Computed values

BaHfAs2 (R-3m) by SevenNet-0 (machine-learned potential) (remark: without LO-TO splitting) => highest phonon wavenumber at q = 0 (without LO–TO splitting) 180 cm⁻¹